At the DFT (r2SCAN) level, ZrNbMn4 (C2/m) shows a formation energy from the elements of -0.10 eV/atom.
According to r2SCAN+rVV10, CsYGeI6 (P312) has an I 5p orbital occupancy per atom of 5.3 and a mean energy of the filled iodine 5p states measured from the valence band edge of -1.48 eV.